When a nanosheet of SnGeSb$_{4}$Te$_{6}$Se$_{2}$ is calculated with PET-OMAD-S (machine-learned potential), the energy of mixing from SnGeSb4Te8 and SnGeSb4Se8 as such sheets is 15.03 meV/atom.